Calculated properties

| formula | space group | system | functional | electron work function [eV] |
|---|---|---|---|---|
| Co2Ni | I4/mmm | (110) surface, 3.4 Å film | PBEsol | 4.82 |